Simulation summary

With vdW-DF, we obtain for the (001) surface of SnGe3 in C2/m (21.4 Å film, hydrogen-capped) an E_vac − EF of 4.44 eV.
With r²SCAN, we obtain for a neutral H interstitial in LaGaSc2O6 in R3 (40-atom cell, from the pure elements) (remark: doubtful: it includes the strain energy of another functional's geometry) a ΔEf of 2.71 eV.
With PET-OMAD-S (machine-learned potential), we obtain for BaSbCl in Cc a shear modulus (VRH average) of 7.86 GPa, a Young's modulus E in the Hill approximation of 21.44 GPa, a VRH Poisson's ratio of 0.364, a vL (polycrystal) of 2.848 km s⁻¹, a transverse wave speed cT in a polycrystalline solid of 1.316 km s⁻¹ and an elastic Debye temperature θD of 133.8 K.
With PBEsol, we obtain for LaTaO4 in C2/c, no. 15 a calculated minimum direct band gap of 4.157 eV.
With PBE, we obtain for the (001) surface of MnGaGe in P4/nmm (11.7 Å film) an average nearest-neighbor distance of 2.601 Å, a distance between the top and bottom atomic planes of the slab of 9.748 Å and a shortest interatomic contact of 2.534 Å.
With PET-OMat-S (machine-learned potential), we obtain for a neutral N vacancy (next to 3 Ti and 3 Zr) in CrTiZrN3 in P3m1 (24-atom cell, from the pure elements) a ΔEf of 2.94 eV.
Calculations on a (11-20)-oriented surface of SnGe2S3 in P3m1, no. 156 (5.8 Å film) with PBEsol yield a γ_surf of 0.42 J m-2.
With HSE06, we obtain for Ba2FeNbO6 in P4/mmm a maximum spin magnetic moment on a single atom of 4.231 μ_B.